Simulation summary

compound  symmetry  system  theory  remark  ionization potential (IP) [eV]
InGaAlAs3  P3m1  (11-20) surface plane, slab thickness = 4.1 Å  GGA-PBEsol  -  5.3
Ca2NbN3  C2/c  (001) surface, 5.3 Å film  LDA  -  3.3
ScIrO4  P21/c  (001) surface plane, slab thickness = 7.0 Å  r2SCAN+rVV10  -  5.9
SrCO3  P21/m  (010) surface, 7.6 Å film  GGA-PBEsol  -  5.9
Rb2YScS4  -  (11-20)-oriented film, about 8 Å thick, with sodium in place of the outermost rubidium  HSE12  -  5.2
BaSrCrO4  P21/m  (010) surface plane, slab thickness = 8.7 Å  r²SCAN  -  3.5
InAlPSb  P3m1  (11-20) surface plane, slab thickness = 6.4 Å  r²SCAN  -  5.4
AgCuF3  Pnma  (001) surface plane, slab thickness = 8.3 Å  r²SCAN  doubtful  6.5
MgHgSe2  I-42d  (110) surface, 6.4 Å film  HSE06  -  6.2
RbMgMnCl6  C2  (100) surface plane, slab thickness = 6.5 Å  r2SCAN+rVV10  -  7.6
Rb4KF5  I4/m  (001) surface, 11.1 Å film  GGA-PBEsol  -  5.8
Bi2Sb4S4Te5  -  Ge-for-Bi substitution (Ge_Bi) (next to 2 S and 4 Te) in a sheet, 1/4 substitution  HSE06  doubtful  5.4